According to r2SCAN+rVV10, Fe substituting for Bi in BiSbTe<sub>3</sub> [#10] (chemically ordered alloy) has a Bader charge of the Fe atom in charge state 0 of 0.87 e and a Bader charge of the Fe atom in charge state -1 of 0.78 e.

According to r2SCAN, the Fe interstitial in cubic CdS [#216] has a Bader charge of the Fe atom in charge state +3 of 1.23 e, a Bader charge of the Fe atom in charge state +2 of 1.03 e and a Bader charge of the Fe atom in charge state +1 of 0.70 e.